DFT results

Compound; Space group; Theory; Theoretical density [g cm⁻³]; Signed distance to the hull of all other phases (positive above) [meV/atom]; Cohesive energy [eV atom⁻¹]
Li5YS4; Immm; r²SCAN+rVV10; 2.29; 50; 4.19